YIr2Ge2 (P4/nmm) was studied in vdW-DF-cx, where its DOS within ~0.2 eV of EF equals 0.447 states/eV per atom.
Within LDA, Ge2Si5C (P3m1) (at 3 GPa) is found to have a DOS within ~0.2 eV of EF of 0.117 states/eV per atom.
SrAuAs (P-6m2) (+1.2% biaxial strain in the (0001) plane) was studied in TM, where its DOS within ~0.2 eV of EF equals 0.220 states/eV per atom, its average Fermi velocity equals 3.841 10⁵ m/s, its strain energy Es equals 3.964 meV per atom and its ⟨σ∥⟩ (tension positive) equals 2.169 GPa.
Pt3Al (Pm-3m) (+0.8% biaxial strain in the (110) plane) was studied in vdW-DF3-opt2, where its DOS within ~0.2 eV of EF equals 0.698 states/eV per atom, its average Fermi velocity equals 3.849 10⁵ m/s, its strain energy Es equals 2.229 meV per atom and its ⟨σ∥⟩ (tension positive) equals 3.129 GPa.
Ca2RuPdZn (Imm2) was studied in PBEsol, where its DOS within ~0.2 eV of EF equals 0.604 states/eV per atom.
Within HSE06, Ta4RhFe3 (P4/mmm) is found to have a DOS within ~0.2 eV of EF of 0.642 states/eV per atom, a spin polarisation near the Fermi level of 37.46 % and a maximum local spin moment of 2.583 μB.
Y2Ir2Co (Immm) was studied in N12, where its DOS within ~0.2 eV of EF equals 1.070 states/eV per atom, its spin polarisation near the Fermi level equals -41.87 % and its maximum local spin moment equals 1.008 μB.
Within LDA, MoTe2 (P63mc) (on the lattice of ZrTe2) is found to have a DOS within ~0.2 eV of EF of 0.708 states/eV per atom.